DFT results

Task: estimate the r2SCAN molecular dynamics result for the recoil ejection of H2O from the surface of α-quartz SiO2 (0001) face, 9.7 geminal silanols per square nanometre, after adding 1.4 HF units per square nanometre (centre-of-mass kick of H2O away from the surface along its normal, H2O not covalently bonded, H uppermost, 1.44 nm² cell, 0 K) (remark: not checked against measurements).
Answer: residual outward E_trans of escaped H2O (est., E_recoil = 0.8076 eV) 0.06 eV and residual outward E_trans of escaped H2O (est., E_recoil = 1.346 eV) 0.60 eV